Formula & Space group & System & Functional & Remark & Result & measured \\
\hline
Fm-3m RbCl(110) on Im-3 IrP3(110) & - & - & r2SCAN+rVV10 & - & W_sep 0.744 J/m2; shortest interfacial contact distance 2.39 angstrom; interfacial dipole -1.79 eV & - \\
Fm-3m Pt(110) on Cmce LaOS(110) & - & - & r2SCAN+rVV10 & this method failed a lab check: work of separation & W_sep 1.67 J/m2 & - \\
film of ZnGa2O4(111) on 6H SiC(0001)B & - & - & r2SCAN+rVV10 with HSE06 band edges & - & valence band offset ΔEv (positive if lower in the substrate) -3.91 eV; conduction band offset ΔEc (positive if lower in the substrate) -2.41 eV & - \\
film of GaP(100) on ZnAs2(100) & - & - & r2SCAN+rVV10 with HSE06 band edges & - & valence band offset ΔEv (positive if lower in the substrate) -0.835 eV; conduction band offset ΔEc (positive if lower in the substrate) 0.497 eV & - \\
P63/mmc Co(0001) on P63mc ZnO(0001)B, fit 2 & - & - & r2SCAN+rVV10 & this method failed a lab check: work of separation & W_sep 2.12 J/m2 & - \\
film of Li2S(111) on SrAl4O7(100) & - & - & r2SCAN+rVV10 with HSE06 band edges & - & valence band offset ΔEv (positive if lower in the substrate) 1.86 eV; conduction band offset ΔEc (positive if lower in the substrate) 0.595 eV & - \\
Ga on Si(001) & - & - & r2SCAN with HSE06 band edges & - & Schottky barrier Φn 0.752 eV; Schottky barrier Φp 0.367 eV & Ga on Si: Schottky barrier for electrons = 0.72 eV (C-V) \\
orthorhombic Mn5B6 & #65 & (1 1 1) surface & r²SCAN & - & surface energy γ 2.40 J/m2 & - \\
V(110) on top of spinel-structured MgAl2O4(001) & - & - & r2SCAN+rVV10 with HSE06 band edges & - & Schottky barrier Φn 2.18 eV & - \\
F-43m GaAs(111)B on R-3m TlErS2(0001) & - & - & r2SCAN+rVV10 & - & W_sep 0.319 J/m2; shortest interfacial contact distance 2.54 angstrom; interfacial dipole 2.08 eV & - \\
film of ZnO(10-10) on ferroelectric orthorhombic ZrO2(100), lattice match 2 & - & - & r2SCAN+rVV10 with HSE06 band edges & - & valence band offset ΔEv (positive if lower in the substrate) 1.11 eV; conduction band offset ΔEc (positive if lower in the substrate) -1.87 eV & - \\
P42/mnm MgH2(101) on Pnma Ca2GeO4(100) & - & - & r2SCAN+rVV10 with HSE06 band edges & - & valence band offset ΔEv (positive if lower in the substrate) 1.11 eV; conduction band offset ΔEc (positive if lower in the substrate) 0.536 eV & - \\
Fm-3m BaF2(111) on I-42d AgGaTe2(101), fit 2 & - & - & r2SCAN+rVV10 & - & W_sep 0.253 J/m2; shortest interfacial contact distance 1.89 angstrom; interfacial dipole -0.684 eV & - \\
film of Pd(111) on TmIn3(111) & - & - & r2SCAN+rVV10 & - & W_sep 3.52 J/m2; shortest interfacial contact distance 2.47 angstrom; junction contact potential 1.17 eV & - \\
1L SnO/Pt(111) interface & - & - & r2SCAN+rVV10 with HSE06 band edges & the sheet didn't stay whole; this method failed a lab check: a barrier's change between two contacts, against spectra & Schottky barrier Φn 1.75 eV; Schottky barrier Φp 2.24 eV & - \\
LiHf3Re2 & Fd-3m & - & r²SCAN & - & average volume per atom 17.6 Å3/atom & - \\
InGaAs (In content 93.75%)/InAlP (In content 81.25%) heterojunction on a (001) In0.75Al0.25As substrate & - & - & HSE06 + SOC & - & conduction band offset ΔEc (positive if lower in the first layer) 0.706 eV; valence band offset ΔEv (positive if lower in the second layer) 0.436 eV; calculated Eg(first layer) 0.333 eV; calculated Eg(second layer) 1.47 eV & - \\
film of Nb3Se4(10-10) on MgSb2O6(001) & - & - & r2SCAN+rVV10 & this method failed a lab check: work of separation & W_sep 2.26 J/m2 & - \\
Ca on BAs(110) & - & - & r2SCAN with HSE06 band edges & this method failed a lab check: a barrier's change between two contacts on one III–V crystal; this method failed a lab check: a barrier's change between two nitrides or other such compounds on Si or Ge & Schottky barrier Φn 1.28 eV; Schottky barrier Φp 0.484 eV & - \\
In0.1875Ga0.8125As0.25Sb0.75/AlGaSb (Al content 75%) heterojunction on a (001) GaSb substrate & - & - & HSE06 + SOC & - & conduction band offset ΔEc (positive if lower in the first layer) 0.793 eV; valence band offset ΔEv (positive if lower in the second layer) 0.244 eV; calculated Eg(first layer) 0.313 eV; calculated Eg(second layer) 1.35 eV & - \\
Pm-3m RbCaF3(100) on Fm-3m KCl(100) & - & - & r2SCAN+rVV10 & - & W_sep 0.685 J/m2; shortest interfacial contact distance 2.72 angstrom; interfacial dipole -1.07 eV & - \\
film of Au(111) on InF3(01-12), lattice match 2 & - & - & r2SCAN+rVV10 & - & shortest interfacial contact distance 2.44 angstrom; interfacial dipole -2.37 eV & - \\
Pnma NaMgF3(001) on R-3c LaAlO3(10-14) & - & - & r2SCAN+rVV10 & - & W_sep 2.31 J/m2; shortest interfacial contact distance 1.95 angstrom; interfacial dipole -0.256 eV & - \\
film of BaTe(100) on Ba4As2O(001) & - & - & r2SCAN+rVV10 with HSE06 band edges & - & valence band offset ΔEv (positive if lower in the substrate) -0.726 eV; conduction band offset ΔEc (positive if lower in the substrate) 0.186 eV & - \\
R-3m Ti5Al2C3(0001) on Pmc21 AlGaN2(010) [wurtzite (10-10)] & - & - & r2SCAN+rVV10 with HSE06 band edges & this method failed a lab check: a barrier's change between two metals on one substrate & Schottky barrier Φn 1.60 eV; Schottky barrier Φp 2.79 eV & - \\
film of Ag2SeO4(011) on SrS2(112) & - & - & r2SCAN+rVV10 with HSE06 band edges & - & valence band offset ΔEv (positive if lower in the substrate) -1.56 eV; conduction band offset ΔEc (positive if lower in the substrate) -1.91 eV & - \\
film of In(110) on BeS(110) & - & - & r2SCAN+rVV10 & - & shortest interfacial contact distance 2.71 angstrom; interfacial dipole -0.616 eV & - \\
cubic Zr3NbO & #221 & - & r²SCAN & - & magnetization M 0.00 μ_B/atom & - \\
film of IrO2(110) on Pt(100) & - & - & r2SCAN+rVV10 & - & W_sep 2.40 J/m2; shortest interfacial contact distance 1.99 angstrom; junction contact potential 0.186 eV & - \\
X2-Y2SiO5 & C2/c & - & r²SCAN & - & compression modulus 99 GPa & bulk modulus = 108 GPa (X2, ceramic) \\
orthorhombic TiRhAs & #62 & - & r²SCAN & - & shear modulus 82 GPa; tensile modulus 216 GPa & - \\
MoAl & P-3m1 & - & a learned potential, on a structure that the potential relaxed and DFT didn't & - & MLIP-relaxed volume (no DFT relaxation) 15.07 Å3/atom; ΔEf with both energy and relaxation from an ML potential instead of DFT -0.002 eV per atom; ML-potential decomposition energy (negative if stable, structure relaxed by the potential and not by DFT) 283 meV per atom & - \\